Calculated properties

| Compound | Space group | Case | Functional | Remark | Result |
|---|---|---|---|---|---|
| a-InGaZnO (In:Ga:Zn = 5:1:3) | - | O atom (of a hydroxyl; neighbours Zn at 2.03 Å (which has 4 O), In at 2.36 Å (6 O), In at 2.39 Å (6 O); H at 0.969 Å; 0.97 Å from the defect) at interstitial H (charge +1; as a hydroxyl; nearest metals Zn at 2.4 Å, In at 2.7 Å, Ga at 2.8 Å, In at 2.8 Å and Zn at 3.0 Å) | r2SCAN | not checked against measurements; a learned potential made the glass; without the cell's charged background, about 0.2 eV higher per unit of positive charge; with the core hole its sign may differ | O 1s binding energy shift in the initial-state approximation, relative to the O mean in the pristine film 0.90 eV; defect-induced initial-state shift in the O 1s binding energy of the same atom 1.02 eV |
| bare (10$\bar{1}$0) face of hexagonal wurtzite ZnO | - | reaction Zn* + 2 HCl(g) + NH3(g) → Zn vacancy holding 2 H + ZnCl2(NH3)(g) at a top Zn atom (originally bonded to 3 O), A = 1.34 nm² per surface cell | r2SCAN+rVV10 | not checked against measurements | overall energy of reaction per atom etched -2.10 eV |
| yttrium-doped Al$_{0.75}$Sc$_{0.25}$N, hexagonal BN-like polymorph with planarity enforced, 16.7% cation-site doping | - | Al$_{28}$Sc$_{12}$Y$_8$N$_{48}$ SQS supercell, one configuration, coherent with wurtzite (0001) at +1% biaxial strain | r2SCAN | not checked against measurements | cell length a 3.388 Å; c-axis lattice parameter 4.624 Å |
| MgAl2O4 spinel | Fd-3m | N on O's site | HSE06 | the carriers may be the host's own; a charge may not be stable; the host's gap may be too narrow; not checked against measurements | (+4/+3) defect level above the top of the valence band 0.76 eV; (+4/+3) defect level below the bottom of the conduction band 6.42 eV; (+3/+2) defect level above the top of the valence band 1.00 eV; (+3/+2) defect level below the bottom of the conduction band 6.18 eV |